{"compound": "hexagonal Ti2AlN", "space_group": "P63/mmc", "system": "H(i), P_H2 = 1 bar, solid solution only, compounds not considered", "method": "r²SCAN+rVV10 on rescaled r²SCAN geometries", "remark": "not checked against measurements", "log₁₀ solubility of H (H/host atomic ratio) at 100 °C": -3.6, "log₁₀ solubility of H (H/host atomic ratio) at 400 °C": -3.5, "log₁₀ solubility of H (H/host atomic ratio) at 800 °C": -3.5}